Computed values

| formula | system | method | remark | result |
|---|---|---|---|---|
| Rh(acac)(cod) adsorbed on Rh(111) precovered with 11.4 Al per nm² | 1.57 nm² cell, acac: acetylacetonate, cod: 1,5-cyclooctadiene | rev-vdW-DF2 | this method missed its lab check on clean surfaces; a bond is so stretched that an adsorbate may be little more than its pieces; the layer has a lower arrangement that the search missed; the search may have missed a lower arrangement of the layer | adsorption energy (negative values indicate binding) -4.15 eV |
| Co(CO)₃(NO)_ad on the CoSi(100) facet terminated by both Co and Si and already bearing CH₃ at a surface density of 5.1 nm⁻² | in-plane cell area 1.17 nm² | rev-vdW-DF2 | this method missed its lab check on clean surfaces; the surface itself rearranges; the layer rearranges into a higher form than its reference, and a lower one may exist; an adsorbed state may be short-lived | adsorption energy (negative values indicate binding) -2.07 eV |
| HCHO adsorbed on Mo(110) precovered with 2.3 (Cp) per nm² | 1.75 nm² cell | optB88-vdW//rev-vdW-DF2 | the same calculation in rev-vdW-DF2 missed its lab check on clean surfaces | adsorption energy (negative values indicate binding) -2.32 eV |
| Si3H8 adsorbed on Si-terminated tetragonal WSi2(112) precovered with 4.0 N(CH3)2 per nm² | 1.24 nm² cell | optB88-vdW//rev-vdW-DF2 | the same calculation in rev-vdW-DF2 missed its lab check on clean surfaces | adsorption energy (negative values indicate binding) -0.60 eV; E_ads − E_ads(clean surface), positive if weaker 0.04 eV |